Simulation summary

* AuInO₂ (R3̄m), -3% uniaxial strain along [11-20]: r2SCAN lattice parameter along the a axis 3.324 Å, unit-cell edge length c 18.70 Å, theoretical density 9.769 g/cm3, nearest-neighbor distance averaged over all atoms 2.083 Å, smallest first-neighbour distance of indium 2.167 Å, longest In–neighbour distance in the first coordination sphere 2.197 Å
* CdZnS2 (P3m1), -1.2% biaxial strain in the (0001) plane: PBE lattice parameter along the a axis 3.954 Å, unit-cell edge length c 6.671 Å, theoretical density 4.447 g/cm3, nearest-neighbor distance averaged over all atoms 2.400 Å, smallest first-neighbour distance of zinc 2.346 Å, longest Zn–neighbour distance in the first coordination sphere 2.401 Å
* CsSrBr₃ (Pnma), +3% biaxial strain in the (001) plane: PBE lattice parameter along the a axis 8.808 Å, b 12.27 Å, unit-cell edge length c 8.014 Å, theoretical density 3.529 g/cm3, nearest-neighbor distance averaged over all atoms 3.210 Å, smallest first-neighbour distance of cesium 3.743 Å
* Pt4GeSi3 (Pmn21), +1.2% biaxial strain in the (010) plane: PBEsol lattice parameter along the a axis 7.352 Å, b 5.884 Å, unit-cell edge length c 5.697 Å, theoretical density 12.63 g/cm3, nearest-neighbor distance averaged over all atoms 2.428 Å, smallest first-neighbour distance of germanium 2.497 Å
* In₃GaN₃As (Pm), -1.2% uniaxial strain along [100]: r2SCAN lattice parameter along the a axis 6.027 Å, b 3.589 Å, unit-cell edge length c 6.323 Å, theoretical density 6.448 g/cm3, nearest-neighbor distance averaged over all atoms 2.146 Å, smallest first-neighbour distance of arsenic 2.374 Å
* LaAlO3 (R-3), at 4.5 GPa: PBEsol lattice parameter along the a axis 5.257 Å, unit-cell edge length c 14.97 Å, theoretical density 5.945 g/cm3, nearest-neighbor distance averaged over all atoms 1.982 Å, average nearest-neighbor distance at the 3-coordinate La site 2.274 Å [expt.: LaAlO3 (pseudocubic perovskite, R-3c) at ambient pressure: density 6.51 g/cm³ (single crystal, 298 K)]
* Li₂TaNbO₆ (C2), +1% uniaxial strain along [001]: PBEsol lattice parameter along the a axis 5.042 Å, b 9.592 Å, unit-cell edge length c 5.094 Å, theoretical density 5.296 g/cm3, nearest-neighbor distance averaged over all atoms 1.978 Å, smallest first-neighbour distance of oxygen 1.951 Å
* Rb₂AgSb (Cmcm): PBEsol lattice parameter along the a axis 10.91 Å, b 8.328 Å, unit-cell edge length c 6.444 Å, theoretical density 4.544 g/cm3, nearest-neighbor distance averaged over all atoms 3.189 Å, smallest first-neighbour distance of silver 2.674 Å
* Fe₂OS (P6̄m2), at 10 GPa: PBEsol lattice parameter along the a axis 2.914 Å, unit-cell edge length c 5.317 Å, theoretical density 6.784 g/cm3, nearest-neighbor distance averaged over all atoms 2.134 Å, average nearest-neighbor distance at the 8-coordinate Fe site 2.273 Å
* Ge₂ZrHfO₆ (Pmm2), at 3 GPa: PBEsol lattice parameter along the a axis 3.963 Å, b 7.930 Å, unit-cell edge length c 4.234 Å, theoretical density 6.376 g/cm3, nearest-neighbor distance averaged over all atoms 2.037 Å, average nearest-neighbor distance at the 5-coordinate Hf site 2.013 Å
* ZrO₂ (P4₂/nmc), +0.75% uniaxial strain along [110]: PBEsol lattice parameter along the a axis 3.595 Å, unit-cell edge length c 5.173 Å, theoretical density 6.122 g/cm3, nearest-neighbor distance averaged over all atoms 2.076 Å, smallest first-neighbour distance of zirconium 2.076 Å, longest Zr–neighbour distance in the first coordination sphere 2.076 Å [expt.: unstrained ZrO2 (tetragonal, P42/nmc): a = 5.11 Å (face-centred fluorite-type cell), density 6.1 g/cm³ (high-temperature form)]
* TaNbC₂ (P6̄m2): PBE lattice parameter along the a axis 3.709 Å, unit-cell edge length c 4.432 Å, theoretical density 9.367 g/cm3, nearest-neighbor distance averaged over all atoms 2.141 Å, smallest first-neighbour distance of niobium 2.141 Å, longest Nb–neighbour distance in the first coordination sphere 2.216 Å
* VPt2Se4Te2 (P-3m1), -1% biaxial strain in the (0001) plane: PBE+D3(BJ) lattice parameter along the a axis 3.772 Å, unit-cell edge length c 15.69 Å, theoretical density 8.698 g/cm3, nearest-neighbor distance averaged over all atoms 2.573 Å, smallest first-neighbour distance of tellurium 2.616 Å, longest Te–neighbour distance in the first coordination sphere 2.616 Å
* Sc3Fe2Si3 (Cmcm): LDA lattice parameter along the a axis 3.877 Å, b 9.723 Å, unit-cell edge length c 12.65 Å, theoretical density 4.610 g/cm3, nearest-neighbor distance averaged over all atoms 2.428 Å, smallest first-neighbour distance of silicon 2.221 Å
* MgZn₃O₄ (P3m1): PBE lattice parameter along the a axis 3.293 Å, unit-cell edge length c 21.04 Å, theoretical density 4.782 g/cm3, nearest-neighbor distance averaged over all atoms 1.999 Å, smallest first-neighbour distance of oxygen 1.985 Å, longest O–neighbour distance in the first coordination sphere 2.016 Å
* HfTa₄C₅ (Immm), -0.5% uniaxial strain along [001]: r2SCAN lattice parameter along the a axis 3.183 Å, b 4.505 Å, unit-cell edge length c 15.81 Å, theoretical density 14.10 g/cm3, nearest-neighbor distance averaged over all atoms 2.233 Å, smallest first-neighbour distance of carbon 2.226 Å
* LiPd2Tl (I4/mmm): PBE lattice parameter along the a axis 4.195 Å, unit-cell edge length c 7.552 Å, theoretical density 10.60 g/cm3, nearest-neighbor distance averaged over all atoms 2.822 Å [expt.: a = 4.137, c = 7.318 Å (ternary variant of Al3Ti type)]
* rutile (TiO₂), +2.4% biaxial strain in the (001) plane: PBEsol lattice parameter along the a axis 4.705 Å, unit-cell edge length c 2.902 Å, theoretical density 4.130 g/cm3, nearest-neighbor distance averaged over all atoms 1.943 Å, smallest first-neighbour distance of titanium 1.943 Å, longest Ti–neighbour distance in the first coordination sphere 2.035 Å [expt.: unstrained TiO2 (rutile, P42/mnm): a = 4.58, c = 2.95 Å, density 4.3 g/cm³ (298 K)]
* MgCd3O4 (P3m1), -0.5% uniaxial strain along [0001]: LDA lattice parameter along the a axis 3.472 Å, unit-cell edge length c 11.26 Å, theoretical density 6.008 g/cm3, nearest-neighbor distance averaged over all atoms 2.085 Å, smallest first-neighbour distance of cadmium 2.150 Å, longest Cd–neighbour distance in the first coordination sphere 2.181 Å
* Nb₂W₂Se₇Te (Cm), +1.5% biaxial strain in the (100) plane: PBE+D3(BJ) lattice parameter along the a axis 26.00 Å, b 3.433 Å, unit-cell edge length c 5.941 Å, theoretical density 7.937 g/cm3, nearest-neighbor distance averaged over all atoms 2.571 Å, smallest first-neighbour distance of tellurium 2.735 Å
* Na2MgPbO4 (I-4m2), at 3 GPa: PBEsol lattice parameter along the a axis 4.513 Å, unit-cell edge length c 9.098 Å, theoretical density 6.121 g/cm3, nearest-neighbor distance averaged over all atoms 2.114 Å, average nearest-neighbor distance at the 6-coordinate Mg site 2.188 Å
* TiTaRuCo₅ (Pmm2), +1% biaxial strain in the (100) plane: r2SCAN lattice parameter along the a axis 3.660 Å, b 3.592 Å, unit-cell edge length c 7.324 Å, theoretical density 10.77 g/cm3, nearest-neighbor distance averaged over all atoms 2.531 Å, smallest first-neighbour distance of titanium 2.510 Å
* VCl₃ (R3̄), +1% biaxial strain in the (0001) plane: rVV10 (remark: not the ground state) lattice parameter along the a axis 6.075 Å, unit-cell edge length c 17.08 Å, theoretical density 2.871 g/cm3, nearest-neighbor distance averaged over all atoms 2.398 Å, smallest first-neighbour distance of chlorine 2.398 Å, longest Cl–neighbour distance in the first coordination sphere 2.401 Å [expt.: unstrained VCl3 (R-3): a = 6.01, c = 17.34 Å (single crystal), density 2.87 g/cm³ (X-ray density)]
* MnCo₂Au (Pmm2): PBE lattice parameter along the a axis 3.000 Å, b 3.067 Å, unit-cell edge length c 5.868 Å, theoretical density 11.37 g/cm3, nearest-neighbor distance averaged over all atoms 2.519 Å